crystal  theory  static relative permittivity  measured
B1 CsF  DFT (r2SCAN)  8.4  static permittivity 8.08 (NaCl structure, 300 K, 500 Hz to 20 MHz)